Calculated properties

PBEsol gives the (010) facet of V2TiMoO8 [Cmm2, #35] (9.9 Å film) a total magnetic moment per atom of 0.27 Bohr magnetons per atom. r2SCAN+SOC predicts that TbNi2Si2 [I4/mmm, #139] has a total magnetic moment per atom of 1.24 Bohr magnetons per atom. HSEsol gives the (110) facet of WFe2Al [P4/mmm, #123] (4.0 Å film) a total magnetic moment per atom of 1.20 Bohr magnetons per atom. PBEsol gives CsCl-type NpAs [Pm-3m, #221] a total magnetic moment per atom of 1.96 Bohr magnetons per atom.